DFT results

Pca2₁ Hf0.5Zr0.5O2 with 6.25% Y on cation sites, compensated by vacancies on 1.56% of O sites, lattice-matched to the polar phase's (111) plane under -1% biaxial strain, own minimum-energy orientation, cation disorder from a single Hf15Zr15Y2O63 SQS by r2SCAN+rVV10 => Y effective coordination number 6.4, mean interatomic distance from Y to its bonded neighbors 2.248 Å, Hf effective coordination number 6.7, mean interatomic distance from Hf to its bonded neighbors 2.125 Å, Zr effective coordination number 6.6, mean interatomic distance from Zr to its bonded neighbors 2.136 Å
polar orthorhombic (Pca21) ZrO2 with Y on 6.25% of the cation sites and compensating vacancies on 1.56% of the O sites, clamped to the polar phase's (001) plane at -2% biaxial strain, in its own lowest orientation, one quasi-random Zr30Y2O63 cell by r2SCAN+rVV10 => Y effective coordination number 6.3, mean interatomic distance from Y to its bonded neighbors 2.258 Å, Zr effective coordination number 6.6, mean interatomic distance from Zr to its bonded neighbors 2.141 Å, O effective coordination number 3.4, mean interatomic distance from O to its bonded neighbors 2.145 Å